DFT results

DD-PBE0 on HSE06 geometries predicts that Sc incorporated on the Hf sublattice paired with C incorporated on the O sublattice in monoclinic hafnia (charge 0, spin 1/2, on the O site with 3 Hf at a mean 2.08 Å, about C1 symmetry, nucleus: Sc with 6 O at 2.11 to 2.22 Å and 1 C at 2.29 Å, part of the defect, 2.29 Å from the atom with the most spin) (remark: transition-metal guests' couplings missed their lab check) has an isotropic ⁴⁵Sc hyperfine coupling a of 8.96 MHz and an axial ⁴⁵Sc hyperfine coupling b (A∥ = a + 2b) of 3.06 MHz.
r2SCAN on HSE06 geometries predicts that vanadium incorporated on the Si sublattice paired with Sc incorporated on the Si sublattice in 4H-silicon carbide (4H polytype, charge +1, spin 1/2, on the quasi-cubic site of Si and the quasi-cubic site of Si, about C1 symmetry, nucleus: Sc with 5 C at 2.08 to 2.94 Å, part of the defect, 2.17 Å from the atom with the most spin) (remark: transition-metal guests' couplings missed their lab check) has an isotropic ⁴⁵Sc hyperfine coupling a of 73.1 MHz and an axial ⁴⁵Sc hyperfine coupling b (A∥ = a + 2b) of 27.8 MHz.
DD-PBE0 on HSE06 geometries predicts that Sc incorporated on the Zr sublattice paired with Al incorporated on the Zr sublattice in monoclinic zirconium dioxide (charge -1, spin 1/2, about C1 symmetry, nucleus: Sc with 7 O at 2.06 to 2.37 Å, part of the defect, 2.37 Å from the atom with the most spin) (remark: transition-metal guests' couplings missed their lab check; this charge is never the stable one) has an isotropic ⁴⁵Sc hyperfine coupling a of -9.00 MHz and an axial ⁴⁵Sc hyperfine coupling b (A∥ = a + 2b) of 0.33 MHz.
PBEsol on HSE06 geometries predicts that Sc incorporated on the Hf sublattice in ordered Hf<sub>0.5</sub>Zr<sub>0.5</sub>O<sub>2</sub> [Pc] (polar orthorhombic phase, Hf and Zr in alternate (001) planes, charge +1, spin 1, about C1 symmetry, nucleus: Sc with 7 O at 2.08 to 2.25 Å, part of the defect, 2.15 Å from the atom with the most spin) (remark: transition-metal guests' couplings missed their lab check; a lower, rearranged state exists) has an isotropic ⁴⁵Sc hyperfine coupling a of -8.74 MHz and an axial ⁴⁵Sc hyperfine coupling b (A∥ = a + 2b) of 0.37 MHz.
DFT-HSE06 predicts that Sc on Sn's site in rutile SnO2 [P42/mnm] (charge +1, spin 1, about C2v symmetry, nucleus: Sc with 6 O at 2.01 to 2.27 Å, part of the defect, 2.27 Å from the atom with the most spin) (remark: transition-metal guests' couplings missed their lab check) has an isotropic ⁴⁵Sc hyperfine coupling a of -10.7 MHz and an axial ⁴⁵Sc hyperfine coupling b (A∥ = a + 2b) of -0.24 MHz.
PBEsol on HSE06 geometries gives Sc incorporated on the Mg sublattice paired with Al incorporated on the Mg sublattice in magnesium oxide (charge +1, spin 1/2, about C2v symmetry, nucleus: Sc with 6 O at 2.13 to 2.20 Å, part of the defect and with the most spin) (remark: transition-metal guests' couplings missed their lab check; the orbital term is left out, and may be large) an isotropic ⁴⁵Sc hyperfine coupling a of 32.5 MHz and an axial ⁴⁵Sc hyperfine coupling b (A∥ = a + 2b) of -21.2 MHz.